At the PBEsol on r2SCAN geometries level, vacancy-assisted Si migration in cubic IrAl in Pm3̄m, #221 (Al-site substitutional–vacancy pair, vacancy also on the Al site) (remark: not checked against measurements) shows a vacancy–solute binding energy, positive for attraction of 0.31 eV.
According to optB86b-vdW on r2SCAN geometries, Zr migration by the vacancy mechanism in Mo2C in Pbcn (on Mo's site, paired with a vacancy of Mo, axes a < c < b) (remark: not checked against measurements) has a vacancy–solute binding energy, positive for attraction of 0.05 eV.